First-principles data

CsGaTe2 (space group C2/c) ((010) plane strained biaxially by -2%) was studied in PET-MAD-S 1.6 (machine-learned potential), where its energy relative to the unstrained cell equals 3.303 meV/atom and its mean in-plane stress, positive in tension equals -0.685 GPa.

Within GGA-PBE, Mg2BiVN4 (space group I-4m2) is found to have a formation energy of -0.34 eV/atom.

Within GFN1-xTB (tight binding), Ge3Si7 (space group Cm) (+2.4% uniaxial strain along [100], other dimensions held) is found to have a computed band gap of 0.31 eV. In experiments on Si0.70Ge0.30 (alloy, amorphous), the optical gap is 1.5 eV (film, hydrogenated (a-Si1-xGex:H)).

In3Ga2P4As (space group R3m) (under 2 GPa pressure) was studied in GGA-PBEsol, where its hole mass (harmonic mean over directions) equals 0.133 m_e.